Simulation summary

| Compound | System | Functional | Remark | Mean energy of reaction per molecule [eV] |
|---|---|---|---|---|
| amorphous HfO2 with 6.7×10¹⁴ OH/cm² | full inhibitor layer of butylsilane (bound by SiH3(nBu) + H* → SiC4H11* + H2), 1.19 nm² slab cell, inhibitor loading 4.2 molecules/nm² | r2SCAN+rVV10 | this method missed its lab check on layers' densities and losses; one patch of a glass that a learned potential made; this layer may not form | -1.30 |
| bare Mo(110) | full inhibitor layer of (dimethylamino)dimethyl(3,3,3-trifluoropropyl)silane (bound by SiMe2(C2H4CF3)(NMe2) → SiC7H15NF3* + ½ H2), 1.54 nm² cell, 2.0 molecules per nm² | r2SCAN+rVV10 | this method missed its lab check on layers' densities and losses | -1.48 |